Calculations on PdNi3Sn2Si2 (Pm, No. 6) (-1.5% biaxial strain in the (001) plane) with DFT-PBE yield a computed band gap of 0.00 eV.

Calculations on SmMn5Ga7 (Imm2, No. 44) with DFT-PBE yield an energy of formation of -0.22 eV per atom.

Calculations on Sc2Y2AlN5 (R3m, No. 160) with DFT-PBEsol yield an energy of formation of -1.74 eV per atom.

Calculations on CrMnNi2As2 (P-62m, No. 189) with DFT-PBEsol yield a net moment of 0.96 μB per atom.

With PBE+SOC, we obtain for Ag2CuBi (Pmm2, No. 25) a density of states within about 0.2 eV of the Fermi level of 0.342 states/eV per atom.

As measured, unstrained Ta2O5 (phase not stated) has a band gap of 3.9 eV. Calculations on Ta2O5 (tantala) (C2/m, No. 12) (-1.5% biaxial strain in the (001) plane, other dimensions held) with HSE06@PBE yield a computed band gap of 3.93 eV.

With GFN1-xTB (tight binding), we obtain for Ti2S3Se (P3m1, No. 156) (remark: doubtful: it relaxed to a cell whose proportions differ from the given one's by over 8%) a density of states within about 0.2 eV of the Fermi level of 0.458 states/eV per atom, a shear modulus (Hill average) of 12.30 GPa, a Young's modulus (Hill average) of 33.96 GPa, an elastic constant C11 of 105.6 GPa, an elastic constant C12 of 24.94 GPa and an elastic constant C13 of 24.50 GPa.

Calculations on HfTiO4 (hafnium titanate) (Pmmn, No. 59) with DFT-PBE yield a longest distance from Ti to its first shell of neighbours of 1.967 Å.

Calculations on CaPdOS (Pmmm) with MACE-MPA-0 (machine-learned potential) yield a lowest optical phonon at the zone centre (negative if imaginary) of -183.1 cm⁻¹.

With DFT-PBEsol, we obtain for CoPt2Ni3Si6 (P4mm) (-0.5% biaxial strain in the (001) plane) a lattice constant a of 3.212 Å, a lattice constant c of 14.33 Å, a density of 8.916 g/cm³, a mean distance to the nearest neighbour of 2.329 Å, a shortest distance from Si to its first shell of neighbours of 2.238 Å and a longest distance from Si to its first shell of neighbours of 2.802 Å.

Calculations on KRbY2Cd2As4 (Cm, No. 8) (-1.5% biaxial strain in the (001) plane) with DFT-PBEsol yield a lattice constant a of 14.75 Å, a lattice constant b of 4.065 Å, a lattice constant c of 8.634 Å, a density of 5.306 g/cm³, a mean distance to the nearest neighbour of 2.845 Å and a shortest distance from Rb to its first shell of neighbours of 3.334 Å.

Calculations on Bi2O2Te (I4/mmm) with PBE+D3(BJ) yield a volume of 20.4 Å³ per atom.

Calculations on Hf2Mo3N5 (R-3m, No. 166) with DFT-PBEsol yield an energy of formation of -0.94 eV per atom.

With DFT-PBEsol, we obtain for TiVGe2 (Pmmm, No. 47) a lowest optical phonon at the zone centre (negative if imaginary) of 31.43 cm⁻¹.

With PET-OMat-S (machine-learned potential), we obtain for In6AsSb5 (P3m1) (+2% biaxial strain in the (0001) plane) an energy relative to the unstrained cell of 7.051 meV/atom and a mean in-plane stress, positive in tension of 1.504 GPa.

With DFT-PBEsol, we obtain for CaMg2Sb2 (P-3m1, No. 164) (+1.2% biaxial strain in the (10-10) plane) an energy relative to the unstrained cell of 1.992 meV/atom and a mean in-plane stress, positive in tension of 0.941 GPa.